Formula	Space group	Theory	Result
S12Tl5Y3	C2/m, No. 12	r2SCAN	bulk modulus 38 GPa
TiMn2GaC2	P63/mmc	PBEsol	bulk modulus 201 GPa
Rh6SbTe15	R3, No. 146	r2SCAN	volume 25 Å3/atom
Li2MnNb2O5	R3m, No. 160	r²SCAN+U	calculated VBM–CBM gap 1.1 eV